Crystal & Symmetry & Case & Theory & Remark & Result \\
\hline
HfV$_3$Si$_8$ & Amm2, no. 38 & uniaxial [001] strain of -1.5% & PBEsol & - & cell volume per atom 13 A^3/atom \\
B3N2Sb & P3m1 & - & PBEsol & - & cell volume per atom 10 A^3/atom \\
In$_2$Ga$_2$SSe$_3$ & P3m1, no. 156 & biaxially strained by -1% in the (0001) plane & PBE+D3(BJ) & - & a-axis lattice constant 3.812 Å; lattice parameter c 16.28 Å; mass per unit volume 5.170 g/cm³; ⟨d$_{NN}$⟩ 2.532 Å; minimum first-shell coordination distance d$_{min}$ of Se 2.490 Å; maximum distance from Se to its first-shell neighbors 2.613 Å \\
Ba3SnS5 & I4/mcm & +2% biaxial strain in the (001) plane & PBEsol & - & a-axis lattice constant 8.525 Å; lattice parameter c 14.11 Å; mass per unit volume 4.476 g/cm³; ⟨d$_{NN}$⟩ 2.735 Å; minimum first-shell coordination distance d$_{min}$ of Sn 2.363 Å; maximum distance from Sn to its first-shell neighbors 2.363 Å \\
Sn$_2$CGe & P3m1, no. 156 & - & PBEsol & - & average DOS within approximately ±0.4 eV of the Fermi level 0.197 states/eV per atom \\
hexagonal diamond Si & - & biaxially strained by -0.5% in the (10$\bar{1}$0) plane & PBE & - & softest optical mode frequency at q = 0 (negative if unstable) 99.11 1/cm \\
MoSiC$_2$ & P6$_3$mc, no. 186 & P3m1 ordering, 50% unlike pairs & PET-MAD-S 1.6 (machine-learned potential) & - & total energy minus that of the P3m1 configuration in which 25% of pairs are unlike 117.0 meV atom⁻¹ \\
LuTaN2F2 & P-4m2 & - & rev-vdW-DF2 & doubtful & m$_h$* (harmonic average over directions) 0.904 m_0 \\